With r²SCAN+rVV10, we obtain for a wurtzite Al0.67Sc0.33N(0001) film sandwiched between two Al(111) electrodes under short-circuit boundary conditions (10 cation planes thick, ordered alloy with zigzag chains of the rarer cation, fcc Al strained to fit the film, abrupt single-domain model, at the interface that the polarization points toward) (remark: not checked against measurements; an electrode reconstructed) a number of film-to-electrode Al–Al contacts, normalised by interface area of 3.6 per nm², a minimum Al–Al contact distance across the film/electrode interface of 2.72 angstrom, a mean separation of contacting Al atoms, one in the film and one in the electrode of 2.72 angstrom, an areal density of Sc(film)–Al(electrode) contacts of 10.9 per nm², a shortest Sc(film)–Al(electrode) distance of 3.05 angstrom and an average contact length d_avg from scandium in the film to aluminum in the electrode of 3.12 angstrom.